First-principles data

HSE06 on r2SCAN+rVV10 geometries run on (Be, Si) co-doped layered hexagonal AlN with 25% Be and 25% Si on the cation sites, layers held flat, fully relaxed Al24Be12Si12N48 supercell, one special quasi-random structure (remark: not checked against measurements) finished: highest filled level relative to the wurtzite phase's (aligned at the anions) = 1.30 eV, lowest empty level relative to the wurtzite phase's (aligned at the anions) = -0.51 eV